Simulation summary

Crystal & Symmetry & System & Functional & Remark & Result \\
\hline
cubic LiPtTaZn & F4̄3m & - & r2SCAN & - & harmonic mean of the directional hole effective masses 0.319 mₑ \\
orthorhombic SiS₂ (silicon(IV) sulfide) & Pna2₁ & - & LAK & - & computed direct gap E_g,dir 3.917 eV \\
KIF6 & R-3 & - & rMS-RPBEl & doubtful: this method may have relaxed the cell to another structure than the given one & electron band mass 4.49 mₑ \\
orthorhombic BiK₂Li & Cmcm & - & HISS & - & average volume per atom 37.6 Å³/atom \\
rhombohedral ZrNBr (zirconium nitride bromide) & R3̄m & - & rVV10 & - & lowest Γ-point phonon frequency excluding acoustic modes (imaginary reported as negative) 81.06 cm-1 \\
Al5As3Sb2 & R3m & on the lattice of Ga5As3Sb2 & HSE06 & - & computed bandgap energy 1.39 eV \\
orthorhombic AlRhRuTi & Imm2 & - & PET-OMat-S (machine-learned potential) & - & average volume per atom 14.1 Å³/atom \\
CaAgZn2Al & Imm2 & - & MACE-MPA-0 (machine-learned potential) & without LO-TO splitting & ω_max(Γ) 212 cm-1 \\
rhombohedral AlFe₄Sn₂V & R3̄m & - & PBEsol & - & average volume per atom 12.8 Å³/atom \\
tetragonal Hf₅Ni & P4/mmm & constrained to the Hf₅Pd lattice & MACE-MPA-0 (machine-learned potential) & without LO-TO splitting & ω_max(Γ) 120 cm-1 \\
trigonal CNTa₂ & P3m1 & - & MACE-MPA-0 (machine-learned potential) & - & ΔE_f -0.46 eV/atom \\
trigonal F₆InMoZn & P312 & - & PBEsol & - & harmonic mean of the directional hole effective masses 3.469 mₑ; modulus of rigidity (Hill average) 11.22 GPa; Young's modulus E in the Hill approximation 30.51 GPa; single-crystal elastic constant C11 67.13 GPa; single-crystal elastic constant C12 41.65 GPa; single-crystal elastic constant C13 26.12 GPa \\